First-principles data

- a shorted capacitor of wurtzite Al0.67Sc0.33N (0001) between Al(111) electrodes, 8 cation planes thick, ordered alloy with zigzag chains of the rarer cation, fcc Al strained to fit the film, abrupt single-domain model, with 1/3 H added for each outermost cation at its top interface, polarized away from the top interface: HSE06 band edges on the r²SCAN+rVV10 line-up (remark: this method missed its lab check; an electrode reconstructed) electron barrier Φe at the interface with negative bound polarization charge 1.35 eV, Schottky barrier for electrons ΦBn (P toward the contact) 1.52 eV, Schottky barrier for holes ΦBp (P away from the contact) 2.92 eV, φBp at the interface where P points from the film into the electrode 2.75 eV
- Hf_Zr defect at the head-to-tail 90° (011) domain wall in Pca21 Hf0.5Zr0.5O2, a twin that exchanges b and c, by the operation (a,c,b), cations ordered in planes that alternate along a, charge 0, defect at (0.5, 0.5, 0) of the non-polar parent's cell, one defect per 75 Å² of wall, wall moving with oxygen staying in its cation tetrahedron: PBEsol on r²SCAN+rVV10 geometries (remark: not checked against measurements) barrier to the wall stepping through the defect in the more favorable direction 0.050 eV, activation energy for the domain wall to step through the defect (harder direction) 0.088 eV, largest overall uphill energy for the domain wall to get past the defect, easier of the two directions 0.097 eV, largest overall uphill energy for the domain wall to get past the defect, harder of the two directions 0.098 eV, pristine-wall migration barrier for the same area of wall 0.068 eV
- Ti-site-substituted SrTiO3 in the perovskite structure (1 Zr per 4 f.u.), stress-free, space group P1, pseudocubic axes a ≤ b ≤ c: PBEsol on r²SCAN+rVV10 geometries (remark: not checked against measurements; its symmetry isn't settled) site-averaged aa component of the Sr Born effective charge tensor 2.49 e, site-averaged b-axis Born effective charge of strontium 2.50 e, mean Born effective charge Z*cc of Sr 2.62 e, site-averaged aa component of the Zr Born effective charge tensor 6.48 e, site-averaged b-axis Born effective charge of zirconium 6.49 e, mean Born effective charge Z*cc of Zr 6.54 e
- amorphous SiO2 with one added In atom, q = +3, ensemble mean over amorphous models, lowest-energy site in each: DFT (r2SCAN) (remark: this method missed its lab check; a learned potential made the glass) separation of the indium atom from its closest neighbor 1.99 angstrom
- loss of O⁻ from HfOF on gas-phase electron attachment to leave neutral HfF: r²SCAN-D4//ωB97X-D3(BJ) (remark: not checked against measurements) thermodynamic threshold (T = 0 K) 6.17 eV
- gaseous SiF2(CH3)2, 10 Pa in a N2 background of 100 Pa: unimolecular rate theory on ωB97M-V//PBE0-D3(BJ) (remark: this method missed its lab check on main-group rates; faster routes may be missing) decadic logarithm of the maximum total rate coefficient for single-step unimolecular decomposition in s⁻¹ at 100 °C -37.2, decadic logarithm of the maximum total rate coefficient for single-step unimolecular decomposition in s⁻¹ at 200 °C -26.2, decadic logarithm of the maximum total rate coefficient for single-step unimolecular decomposition in s⁻¹ at 300 °C -18.9, decadic logarithm of the maximum total rate coefficient for single-step unimolecular decomposition in s⁻¹ at 400 °C -13.5, temperature where the upper bound to the summed rate of one-step unimolecular decomposition pathways equals 0.01 s⁻¹ 780 °C
- silicon (space group Fd-3m) substitutionally doped with antimony to 9.2×10²⁰ atoms/cm³ (1.85 atomic percent), periodic dopants in charge state q = 0, undoped lattice parameters from r2SCAN, w/o SOC: DFT (r2SCAN) (remark: not checked against measurements) ratio of doped to pristine band group velocity at the Fermi level, with supercell folding corrected for 1, unfolded spectral weight at the Fermi wave vector kF 98 %, Sb character of the band at the Fermi surface 5.2 %, site-projected band weight at the Fermi surface (replaced atom, before doping) 1.9 %
- surface reaction Ru(cyclo[C(CHCH3)CHCHCHCHCH])_ads → Ru_ads + cyclo[C(CHCH3)CHCHCHCHCH]_ads on Ru(10-11): rev-vdW-DF2 (remark: this method puts whole depositions too far uphill) ΔEr (each adsorbed species calculated separately) -0.20 eV
- orthorhombic scandium digermanide (Cmcm): DFT (r2SCAN) (remark: not checked against measurements) spin-summed Fermi surface area 23.8 Å⁻², average carrier speed at the Fermi level 8.22 ×10⁵ m/s, Fermi-level DOS per atom 0.366 states/(eV atom)
- InGaZnO4 in the amorphous state, O atom (bonded to 2 Ga and 1 Zn; 1.89 Å from the defect) at interstitial H (charge +1; as a hydroxyl; nearest metals Zn at 2.4 Å, Zn at 2.5 Å, Zn at 2.5 Å, In at 2.7 Å and Ga at 2.9 Å): DFT (r2SCAN) (remark: such values missed their lab check; a learned potential made the glass) ¹⁷O quadrupolar coupling constant C_Q 3.57 MHz, quadrupole asymmetry parameter η 0.17
- O-deficient, Ca-doped monoclinic ZrO2 (P21/c), 3.12% of cation sites holding Ca and 1.56% of O sites empty for charge neutrality, 0% biaxial strain relative to the polar phase's (001) plane, lowest-energy orientation for this phase, one Zr31CaO63 SQS cell: r²SCAN+rVV10 calculated density 5.757 g/cm3, effective polar phonon wavenumber 348 1/cm
- CoSi2(111) (bare, Si-Co-Si termination), reaction Hf(NMe2)4 → Hf(NMe2)3* + NMe2* (Hf(NMe2)4 = tetrakis(dimethylamido)hafnium), 1.10 nm² supercell: r²SCAN+rVV10 (remark: this method missed its lab check on barriers; crowded by its periodic images) energy barrier with respect to the adsorbed state 0.57 eV, ETS − E(separated reactants) -3.31 eV